1. (111)-oriented polar orthorhombic Hf₀.₅Zr₀.₅O₂ (space group Pca2_1) between short-circuited (0001)-oriented ruthenium electrodes, 6 cation planes thick, ordered alloy, hcp Ru strained to fit the film, abrupt single-domain model, polarization counted from cubic fluorite, with 1/2 O added for each outermost cation at its top interface, polarized toward the top interface, at the interface that the polarization points toward: r²SCAN+rVV10 (remark: not checked against measurements) number of contacts from film Zr to electrode Ru, normalized by interface area 13.3 per nm², closest Zr(film)···Ru(electrode) contact 3.27 Å, average Zr(film)–Ru(electrode) contact distance 3.47 Å
2. polar Pca2_1 Hf₀.₅Zr₀.₅O₂(001) slab between two RuAl(110) electrodes held at the same potential, 6 cation planes thick, ordered alloy, CsCl-type RuAl strained to fit the film, abrupt single-domain model, polarization counted from cubic fluorite, at the interface that the polarization points away from: r²SCAN+rVV10 (remark: not checked against measurements) number of contacts from film Zr to electrode Ru, normalized by interface area 6.3 per nm², closest Zr(film)···Ru(electrode) contact 2.72 Å, average Zr(film)–Ru(electrode) contact distance 3.26 Å, number of contacts from film Hf to electrode Ru, normalized by interface area 6.3 per nm², closest Hf(film)···Ru(electrode) contact 2.76 Å, average Hf(film)–Ru(electrode) contact distance 3.32 Å